crystal & system & theory & remark & result \\
\hline
clean Co(0001) & surface Co atom (bonded to 9 Co, and to Si of the adsorbate; level with the adsorbate-free surface's top heavy atom) beside the adsorbed product of the step SiCl4 → SiCl3* + Cl*, surface concentration Γ = 1.19 nm⁻² & r²SCAN on r²SCAN+rVV10 geometries & the product may have lower forms & Q_Bader of Co (ground state) -0.30 e; Bader charge on Co in the core-hole state, including the charge of the hole -0.32 e; local spin moment ms(Co) in the ground state 1.42 μ_B; μ_spin(Co) with the core hole 0.32 μ_B \\
bare cubic TaN(100), distorted & Co atom (bonded to 5 C; one of 2 alike) of intact adsorbed dicobalt hexacarbonyl tert-butylacetylene, coverage 0.65 per nm² & r²SCAN on r²SCAN+rVV10 geometries & the thin slab distorts; the surface is metastable, as it has a lower form; a lower magnetic state wasn't used; partly dissociated, with a bond stretched by over 18% & Q_Bader of Co (ground state) 0.54 e; Bader charge on Co in the core-hole state, including the charge of the hole 0.36 e; adsorbate's uptake of Bader electrons in response to core ionisation (overstates the charge transfer) 0.86 \\